DFT results

Task: estimate the PBEsol result for MgZn3Ga2P2N8 (P1).
Answer: orientationally averaged electronic relative permittivity ε_r,∞ 5.299 and direction-averaged n(0) 2.302